* polar orthorhombic (Pca21) Hf0.5Zr0.5O2 with Al on 6.25% of the cation sites and compensating vacancies on 1.56% of the O sites, (001) film at 0% biaxial strain, one quasi-random Hf15Zr15Al2O63 cell, uniform polarization reversal with the polar and spacer layers swapping roles: r2SCAN+rVV10 (remark: not checked against measurements) energy barrier to polarisation reversal, ΔEb 35.8 meV per formula unit, end-point energy difference of the switching path (final minus initial) at fixed dopant arrangement 22.2 meV per formula unit, half the switched polarization along c 42.0 μC/cm²
* gas-phase dissociative ionization e⁻ + MoCp(NH2)2 → MoCp(NH2) + NH2⁺ + 2 e⁻: PBE0-D3(BJ)//ωB97X-D3(BJ) (remark: not checked against measurements; a ground state's spin is unsure) thermochemical threshold at 0 K 14.22 eV
* a Si dangling bond (backed by two O and one Si) near the interface of SiO2 on Si(001) (model 2), 0.9 Å into the amorphous SiO2 from interface 1, total charge 0, reaction: Si• + HF → Si-F + H: r2SCAN+rVV10 (remark: one path at one site in one model; the released atom ends up bonded, not free; an end point may not be fully relaxed; not checked against measurements) ΔEIS vs. DB⁰ + HF(g) -0.46 eV, ΔE(∞), reactants and products each at infinite separation -0.63 eV
* AlN, (v_Al + O_N) complex, charge -2, atom: N with 3 Al at 1.78 to 1.80 Å, 2.1 Å from the defect: PBEsol ΔSCF on r2SCAN geometries (remark: such values missed their lab check) N 1s BE shift vs. pristine crystal -2.52 eV
* Bi_Cu substitutional defect at the Σ5(210)[001] STGB in fcc Cu, one Bi per 0.14 nm² of grain boundary, 0 K tensile test along the boundary normal without Poisson contraction, 30-site bicrystal, smallest width 3.6 Å, boundary separation 12 Å, strain referenced to the pristine bicrystal length, tensile positive: GGA-PBEsol (remark: not fully relaxed) tensile stress at 21.75% strain 8.6 GPa, tensile stress at 22.5% strain 8.5 GPa, tensile stress at 24% strain 7.3 GPa
* amorphous Al₂O₃ surface with an OH density of 7.2 nm⁻², reaction OctPO3H2 → C8H18O3P* + H* (by O-H scission; OctPO3H2 = octylphosphonic acid), simulation cell cross-section 2.22 nm²: ωB97M-V//r2SCAN+rVV10 (remark: not checked against measurements; one patch of a glass that a learned potential made; other bonds change too; the slab has a lower form) reaction energy to the adsorbed products relative to the separated reactants (annealed surface) -2.84 eV
* a-Si₃N₄ surface bearing 4.3 NH₂ groups and 4.3 NH groups per nm², reaction N-H* + Ru(cymene)(chd) → N-Ru(cymene)(chd·H)* (Ru(cymene)(chd) = (1,3-cyclohexadiene)(p-cymene)ruthenium) at a full inhibitor layer of acetic acid (bound by AcOH + NH2* → C2H3O2* + NH3; 4.3 per nm²), cell footprint 1.16 nm², gas pressure set to 10 Pa: transition-state theory on rev-vdW-DF2//r2SCAN+rVV10 (remark: not checked against measurements; a spectator ligand has slipped on or left its metal; its edge-sharing tetrahedra may be unusually reactive; one patch of a glass that a learned potential made; the slab has a lower form; with estimated vibrations) Arrhenius activation energy referenced to the adsorbed state at 250 °C 2.94 eV, log10 of the first-order rate constant for reaction of the adsorbed species, in s⁻¹, at 250 °C -14.1, decadic logarithm of the reverse reaction rate constant, k in s⁻¹, at 250 °C 6.1, base-10 logarithm of the per-site forward rate in s⁻¹ at 250 °C, assuming no reverse reaction -21.8
* (0001) face of graphite, one impact of a neutral 5 eV Ar atom, θi = 60° from the normal, impact parameters b1 = 1.79 Å and b2 = 1.37 Å (both top-layer C), Ts = 0 K: PBEsol molecular dynamics (remark: not checked against measurements; one trajectory, not a mean) depth of the lowest point of the Ar trajectory below the topmost target atom (negative above it) -2.21 Å, greatest recoil energy of any of the slab's atoms 0.19 eV
* wurtzite GaN co-doped with Zn (8.33% of cation sites) and Ti (8.33% of cation sites), (0001) layer biaxially strained by -2%, one quasi-random Ga₄₀Zn₄Ti₄N₄₈ structure, one polar domain: r²SCAN (remark: not checked against measurements) elastic constant C11 365 GPa, elastic constant C12 162 GPa, elastic constant C13 112 GPa, elastic constant C33 396 GPa, elastic constant C44 83 GPa
* SiOCN glass (H atomic fraction 11%, model stoichiometry Si₄₀O₄₀N₁₈C₁₀H₁₄), reaction Si-C + HF → Si-F + H-C of one molecule with one Si-C bond, Si–C scission at a site chosen as representative, 1.88 Å bond, target Si bound to 2 O, 1 N and 1 C, leaving-group C to 2 H and 2 Si at 106°, 106° and 129° to the cleaved bond: r2SCAN+rVV10 (remark: the glass is a bond-switching model) ZPE(pre-reaction complex) − ZPE(free molecule) − ZPE(empty glass) 0.08 eV, ZPE(TS) − ZPE(free gas) − ZPE(empty glass) -0.04 eV, change in zero-point energy on reaction (from the free molecule and the empty glass) 0.16 eV
* MgO (Fm-3m), Hf on Mg's site, charge +2, no free-carrier scattering, 1e20 defects/cm³: r2SCAN + T-matrix and Boltzmann transport (remark: this method missed its lab check on dopants that give free carriers; the defect's scattering is probably a little low) κL reduction at 300 K 34 %, thermal resistivity increment ΔW (300 K) 9.4 m K/kW
* Ti₆O (P-31m, #162), after r2SCAN structural relaxation: LAK + Boltzmann transport with a constant relaxation time (remark: the same calculation in r2SCAN missed its lab check on Hall coefficients for a constant mean free path; the mean Hall coefficient's sign depends on the scattering that is assumed; so anisotropic that a polycrystal's value can lie far from the mean) ordinary Hall coefficient for B ∥ a and ωcτ ≪ 1 at 295 K (RH < 0 for electrons) -2.28 ×10⁻¹⁰ m³/C, low-field ordinary RH (295 K, H ∥ c) -1.55 ×10⁻¹⁰ m³/C, orientation-averaged normal Hall coefficient at 295 K (low field, negative for n-type conduction) -2.04 ×10⁻¹⁰ m³/C
* the gas-phase reaction MoI3 → MoI2 + I: a collision-limit estimate on PBE0-D3(BJ) (remark: not checked against measurements) log10 k∞ (s⁻¹), upper bound, 200 °C -10.6, log10 k∞ (s⁻¹), upper bound, 300 °C -5.8, log10 k∞ (s⁻¹), upper bound, 400 °C -2.4
* an adlayer of CH on Si-terminated NiSi2(111), 1.15 nm² cell: RPBE//rev-vdW-DF2 (remark: not checked against measurements; the surface itself rearranges) adlayer formation energy per adsorbate at 5.2/nm², with gaseous CH₄ and H₂ as reference states 1.95 eV, adlayer formation energy per adsorbate at 9.5/nm², with gaseous CH₄ and H₂ as reference states 2.01 eV, adlayer formation energy per adsorbate at 10.4/nm², with gaseous CH₄ and H₂ as reference states 2.13 eV
* reaction C6H6* → cyclo[CCHCHCHCHCH]* + H* on Al-terminated Al3Ti(110): optB88-vdW//rev-vdW-DF2 (remark: not checked against measurements) energy change of the surface reaction, each species adsorbed on its own 0.48 eV
* bare RuAl(110) surface, surface Ru atom (bonded to 6 Al and 4 Ru, and to O and Mo of the adsorbate; level with the adsorbate-free surface's top heavy atom) beside intact adsorbed MoO2Cl2, coverage 1.00 × 10¹⁴ cm⁻²: r2SCAN on r2SCAN+rVV10 geometries (remark: partly dissociated, with a bond stretched by over 18%; at best metastable, as a reacted form is lower) Bader charge on Ru in the ground state -1.32 e, QTAIM charge of Ru in the presence of the core hole, including the hole's charge -1.28 e
* the gas-phase dissociative electron attachment e⁻ + NbO(NH2) → Nb(NH2)⁻ + O: CCSD(T)//ωB97X-D3(BJ) (remark: not checked against measurements; some of this molecule's thresholds have a large triples correction) thermochemical threshold at 0 K 6.73 eV
* pseudomorphic iron on gold (111), film thickness of 2 monolayers: r2SCAN+rVV10 work function, φ 3.96 eV, nearest-neighbour distance between first-layer atoms and substrate Au atoms 2.70 Å, atoms-in-molecules (AIM) charge per atom of the first layer 0.32 e, unsigned Hirshfeld spin moment per atom in the outermost layer 3.09 μB, top-layer εd relative to EF -1.10 eV
* stack of amorphous HfO2 and amorphous SiO2 between TiN(001) electrodes with 1.7 more O per nm², interface 1 (with the amorphous HfO2): r²SCAN (remark: one small model of the interface) electrode/dielectric interfacial bond density, N (electrode) to Hf (oxide) 5.2 per nm², arithmetic mean of the N-Hf bond lengths linking the electrode to the oxide 2.29 Å, electrode/dielectric interfacial bond density, Ti (electrode) to O (oxide) 10.3 per nm², arithmetic mean of the Ti-O bond lengths linking the electrode to the oxide 2.11 Å
* amorphous Ta2O5 with 4.7 OH per nm², band of the O-H stretch of OH bonded to two Ta (the higher in wavenumber of 2 such; one mode per cell), 1.3 nm² cell: r2SCAN+rVV10 (remark: one small patch, and a learned potential made the glass) mean bond length ⟨r⟩ of the stretching bonds 0.961 Å, axial component of the bond's Cartesian interatomic force constant 49.7 eV/Å²
* Pt ad-cluster of 6 atoms on Ir(111), most stable flat-lying geometry: r2SCAN+rVV10 min. d(Pt–Pt), intracluster 2.65 Å, nearest-neighbour distance to surface Ir 2.60 Å, cluster charge by Bader (QTAIM) partitioning -0.70 e, μ_spin(cluster), Hirshfeld 0.0 μB, adhesion energy from a single-point free-cluster reference at the supported geometry (positive if bound) 15.98 eV
* partially Cl-terminated GaN(0001) (three Cl to every four top Ga atoms): HSE06 ΔSCF on r2SCAN+rVV10 geometries (remark: its lab check passed, but had no case like this; the slab has an unscreened polarization field; its calibration, in a metal, may not carry over) interior Ga 2p3/2 BE (depth ≈ 6 Å, vs. E_vac, one-point calibration to experiment) 1123.59 eV
* interstitial H near the interface of amorphous ZrO2 on amorphous Al2O3, 1.7 Å into the amorphous Al2O3 from interface 1, bonded to 1 O at charge +1, bonded to 1 Al at charge -1: HSE06 (remark: one site in one model; this method missed its lab check) defect level (+1/-1) above EV of a-ZrO₂ 3.81 eV, (+1/-1) charge transition level below the CBM of amorphous ZrO₂ 1.25 eV, defect level (+1/-1) above EV of a-Al₂O₃ 3.81 eV, (+1/-1) charge transition level below the CBM of amorphous Al₂O₃ 1.63 eV
* the reaction CH3NH2* → CH3* + NH2* on Ru(10-11): RPBE//rev-vdW-DF2 intrinsic activation energy of the surface step, from the adsorbed reactant 1.83 eV, ETS − E(gas-phase reactant) 1.09 eV
* TiO₂:Zr (rutile, 1 Zr_Ti in 16 f.u.), stress-free, space group Fmmm: r2SCAN+rVV10 (remark: not checked against measurements; its symmetry isn't settled) O-projected weight of the valence band edge 0.97, fraction of Ti character at the bottom of the conduction band 0.96
* gas-phase ion-pair formation e⁻ + HfCl3(OiPr) → HfCl3⁻ + OiPr⁺ (rearranged) + e⁻: B2GP-PLYP-D3(BJ)//ωB97X-D3(BJ) (remark: not checked against measurements) thermochemical threshold at 0 K 9.87 eV
* anatase TiO₂(101) after fluorination to 10.3 F nm⁻², reaction Ti(acac)2* + F* + Hacac(g) → Ti(acac)3* + HF(g) at a top Ti atom (originally bonded to 4 O and 2 F), 1.16 nm^2 surface supercell: ωB97M-V//r2SCAN+rVV10 (remark: not checked against measurements; a state may be metastable; crowded by its periodic images) ΔE of ligand uptake 0.64 eV
* 3C-SiC (F-43m), O on C's site next to a vacancy of C, 3C polytype, charge +1, spin 1/2, about Cs symmetry, nucleus: C with 4 Si at 1.87 to 1.90 Å, 1.87 Å from the atom with the most spin, mean of 2 alike: PBEsol on HSE06 geometries isotropic ¹³C hyperfine coupling constant 18.5 MHz, dipolar ¹³C hyperfine coupling constant T (A∥ = a_iso + 2T) 4.97 MHz, net unpaired spin inside the atomic Voronoi polyhedron 0.050 electrons
* InGaZnO₄ in the amorphous phase, O atom (bonded to 3 In and 1 Ga; to 2 In and 1 Ga without the defect; 3.14 Å from the defect) at an O vacancy holding two H (charge 0; as one H on metal and a hydroxyl; the missing O was bonded to 3 In; nearest metals In at 2.0 Å, In at 2.1 Å, In at 2.3 Å, Zn at 3.0 Å and Zn at 3.2 Å): LAK on r2SCAN geometries (remark: such values missed their lab check; a learned potential made the glass; it may ionize in a larger cell; includes a lasting rearrangement of the glass) ¹⁷O NMR quadrupolar coupling parameter C_Q -1.55 MHz
* Ti₂CN (I4₁/amd, #141), Si_C, alloy with ordered site occupancies: r²SCAN (remark: not checked against measurements) Si impurity formation energy, referenced to bulk Si and diamond 4.76 eV
* the gas-phase dissociative electron attachment e⁻ + AuMe(N2) → Au(N2) + CH3⁻: r2SCAN-D4//ωB97X-D3(BJ) (remark: not checked against measurements; a ligand is only loosely held, with no true bond) thermochemical threshold at 0 K 3.53 eV
* pristine monoclinic ZrO₂(-111), reaction Zr* + WF6(g) → [1 W in Zr's place, with 2 F adsorbed]* + ZrF4(g) at a top Zr atom (originally bonded to 6 O), 1.33 nm^2 surface supercell: rev-vdW-DF2//r2SCAN+rVV10 (remark: not checked against measurements) conversion reaction energy -1.61 eV